Simulation summary

compound	symmetry	method	result
Cs$_2$AgLaCl$_6$	Fm-3m	DFT-PBEsol	frequency of the lowest Γ-point optical mode (negative values denote imaginary frequencies) -32.28 cm^-1; mean electronic dielectric constant ε$_∞$ 3.260; mean long-wavelength refractive index 1.806; signed birefringence (n$_ε$ − n$_ω$) 0.000
Pd5Si3	Cmmm	PET-OMat-S (machine-learned potential)	frequency of the lowest Γ-point optical mode (negative values denote imaginary frequencies) -105.5 cm^-1
C6Al2Cl10N2Te4	P-1	PET-MAD-S 1.6+D3(BJ) (machine-learned potential)	frequency of the lowest Γ-point optical mode (negative values denote imaginary frequencies) 18.85 cm^-1
ZrNiSi	P-62m	SG4	frequency of the lowest Γ-point optical mode (negative values denote imaginary frequencies) 124.0 cm^-1
Ru$_2$Co$_3$PtAl$_6$	P4/mmm	DFT-PBEsol	frequency of the lowest Γ-point optical mode (negative values denote imaginary frequencies) 65.26 cm^-1
NaBaHgBi	F-43m	PET-OMAD-S (machine-learned potential)	frequency of the lowest Γ-point optical mode (negative values denote imaginary frequencies) 42.85 cm^-1
Zr$_8$NiPdGa$_2$	P422	DFT-PBEsol	frequency of the lowest Γ-point optical mode (negative values denote imaginary frequencies) 86.29 cm^-1
FePd$_3$Ag	Cmcm	EAM (force field)	frequency of the lowest Γ-point optical mode (negative values denote imaginary frequencies) 79.11 cm^-1
C$_6$H$_5$N$_3$OS	P2$_1$	PET-MAD-S 1.6+D3(BJ) (machine-learned potential)	frequency of the lowest Γ-point optical mode (negative values denote imaginary frequencies) 41.07 cm^-1
Cu2Al2SiGeSe8	C2	SevenNet-0+D3(BJ) (machine-learned potential)	frequency of the lowest Γ-point optical mode (negative values denote imaginary frequencies) 51.87 cm^-1
La$_6$C$_2$SnSb	Fm-3m	MACE-MPA-0 (machine-learned potential)	frequency of the lowest Γ-point optical mode (negative values denote imaginary frequencies) -59.51 cm^-1
MgY5Mn3Ni3	Imm2	MACE-MPA-0 (machine-learned potential)	frequency of the lowest Γ-point optical mode (negative values denote imaginary frequencies) 37.73 cm^-1